Calculated properties

Ge (space group Fd-3m), in biaxial tension in (110), equal strains in the plane, free along its normal by r2SCAN -> length of the most stretched Ge–Ge bond at 10% biaxial strain 2.673 Å, length of the most stretched Ge–Ge bond at 12% biaxial strain 2.715 Å, length of the most stretched Ge–Ge bond at 14% biaxial strain 2.764 Å, length of the most stretched Ge–Ge bond at 16% biaxial strain 2.808 Å, length of the most stretched Ge–Ge bond at 18% biaxial strain 2.847 Å